DFT results

Cr₈Y₇O₂₄ (space group #8) | r2SCAN | computed band gap: 0.18 eV
Zn4GeTe5 (space group P3m1) | DD-RSH-CAM with spin-orbit coupling | computed band gap: 1.47 eV
Fr₂Si₄O₉ (space group #176) | DD-r2SCANH with spin-orbit coupling | computed band gap: 8.37 eV
Dy₁₆O₂₅ (space group #1) | HSE06 (remark: 4f levels left out) | computed band gap: 5.46 eV
Ir₈Sc₇Cu₁₅O₃₀ (space group #12) | HSE06 | computed band gap: 2.77 eV
Ga₈La₁₆AsN₂₃ (space group #3) | HSE06 | computed band gap: 2.00 eV
NaTi3Ru2IrAlBi (space group I-4m2) | PBEsol | computed band gap: 0.00 eV
AlGa₂Pt₂ (space group #156) | r2SCAN+rVV10 | computed band gap: 0.00 eV